Mo (Im-3m), step along [0-11] (that of faces tilted towards (100)) on the (211) surface, unreconstructed, one layer high, from the vicinal (311) surface with terraces 7.2 Å wide; RPBE on rescaled PBEsol geometries (remark: the same calculation in r2SCAN+rVV10 missed its lab check; depends on the convention for the terraces' area, here their perpendicular projection); formation energy per step-edge period: 396 meV; step energy per unit length: 88.2 meV/Å
TiN (Fm-3m, #225), [011] step on the (100) surface, single-height step on vicinal (5 -1 1) with 7.4 Å wide terraces, no reconstruction, PBEsol lowest-energy edge at midpoint chemical potentials, minimum coordination number 3 at N, 0.5 extra N atoms per repeat unit with respect to the bulk and terraces; RPBE on rescaled PBEsol geometries (remark: the same calculation in r2SCAN+rVV10 missed its lab check); formation energy per step period at the center of the chemical potential range bounded by the pure elements: 899 meV; step formation energy β per unit length (chemical potentials halfway between the elemental limits): 296.9 meV/Å; ledge energy per edge period in equilibrium with a pure titanium reservoir: 1666 meV; ledge energy per edge period in equilibrium with a pure nitrogen reservoir: 132 meV
MoSi2, [3-31] step on the (110) surface, C11b structure, unreconstructed, one layer high, from the vicinal (2 1 -3) surface with terraces 3.4 Å wide; PBEsol (remark: the same calculation in r2SCAN+rVV10 missed its lab check); formation energy per step-edge period: 1349 meV; step energy per unit length: 172.5 meV/Å
CoSi2, [11-2]-oriented open step edge on the (111) face, fluorite structure, unreconstructed, terraces terminated by a complete Si-Co-Si trilayer, single-layer step, from vicinal (153) with terrace width 5.6 Å, third most stable edge termination in PBEsol at mid-range chemical potentials, lowest-coordinated atom 4-fold Co, Si deficit of 1 per period relative to bulk plus terraces; RPBE on rescaled PBEsol geometries (remark: the same calculation in r2SCAN+rVV10 missed its lab check); formation energy per step period at the center of the chemical potential range bounded by the pure elements: 1737 meV; step formation energy β per unit length (chemical potentials halfway between the elemental limits): 263.4 meV/Å; ledge energy per edge period in equilibrium with a pure cobalt reservoir: 1419 meV; ledge energy per edge period in equilibrium with a pure silicon reservoir: 2055 meV
WSi2, [001] step on the (110) surface, C11b structure, unreconstructed, one layer high, from the vicinal (530) surface with terraces 9.1 Å wide; RPBE on rescaled PBEsol geometries (remark: the same calculation in r2SCAN+rVV10 missed its lab check); formation energy per step-edge period: 864 meV; step energy per unit length: 109.5 meV/Å
NiSi2, A step (close-packed, with a square microfacet) on the (111) surface, fluorite structure, unreconstructed, terrace ending in a whole Si-Ni-Si layer, one layer high, from the vicinal (223) surface with terraces 15.4 Å wide, third lowest-energy edge termination in PBEsol at midway chemical potentials, whose least coordinated atom is Ni with 4 neighbours, with 1 fewer Si atom per period than the crystal and its terraces would have; RPBE on rescaled PBEsol geometries (remark: the same calculation in r2SCAN+rVV10 missed its lab check); formation energy per step period at the center of the chemical potential range bounded by the pure elements: 720 meV; step formation energy β per unit length (chemical potentials halfway between the elemental limits): 185.9 meV/Å; ledge energy per edge period in equilibrium with a pure nickel reservoir: 486 meV; ledge energy per edge period in equilibrium with a pure silicon reservoir: 954 meV
NiAl (Pm-3m), step along [010] on the Al-ended (100) surface, unreconstructed, one layer high, from the vicinal (301) surface with terraces 8.6 Å wide, lowest-energy edge termination in PBEsol at midway chemical potentials, whose least coordinated atom is Al with 8 neighbours, with 0.5 fewer Al atoms per period than the crystal and its terraces would have; PBEsol (remark: the same calculation in r2SCAN+rVV10 missed its lab check; not converged with the slab's thickness or the k-mesh); formation energy per step period at the center of the chemical potential range bounded by the pure elements: 43 meV; step formation energy β per unit length (chemical potentials halfway between the elemental limits): 14.9 meV/Å; ledge energy per edge period in equilibrium with a pure nickel reservoir: -297 meV; ledge energy per edge period in equilibrium with a pure aluminum reservoir: 382 meV
Al (Fm-3m, #225), B-steps, running along a close-packed direction with triangular microfacets, on the (111) surface, no reconstruction, monolayer-high, from the (331) vicinal surface with 5.7 Å wide terraces; LDA on rescaled PBEsol geometries (remark: the same calculation in r2SCAN+rVV10 missed its lab check); formation energy per step-edge period: 242 meV; step energy per unit length: 85.9 meV/Å
RuAl (Pm-3m), step along [010] on the Al-ended (100) surface, unreconstructed, one layer high, from the vicinal (501) surface with terraces 14.9 Å wide, lowest-energy edge termination in PBEsol at midway chemical potentials, whose least coordinated atom is Al with 6 neighbours, with 0.5 more Al atoms per period than the crystal and its terraces would have; PBEsol (remark: the same calculation in r2SCAN+rVV10 missed its lab check); formation energy per step period at the center of the chemical potential range bounded by the pure elements: 946 meV; step formation energy β per unit length (chemical potentials halfway between the elemental limits): 317.8 meV/Å; ledge energy per edge period in equilibrium with a pure ruthenium reservoir: 1254 meV; ledge energy per edge period in equilibrium with a pure aluminum reservoir: 639 meV
Cu (Fm-3m, #225), [001] step on the (110) surface, no reconstruction, monolayer-high, from the (430) vicinal surface with 8.8 Å wide terraces; RPBE on rescaled PBEsol geometries (remark: the same calculation in r2SCAN+rVV10 missed its lab check); formation energy per step-edge period: 115 meV; step energy per unit length: 31.3 meV/Å